Computed values

Task: estimate the PW6B95-D3(BJ)//ωB97X-D3(BJ) result for the gas-phase reaction Ir(hfac)(CO)2 + SiH2Cl2 → Ir(SiH2Cl)(hfac)Cl(CO)2 (hfac: hexafluoroacetylacetonate) (remark: the same calculation in ωB97M-V missed its lab check on activation energies).
Answer: activation enthalpy at 298 K (from separated reactants, singlet path) 86.0 kJ/mol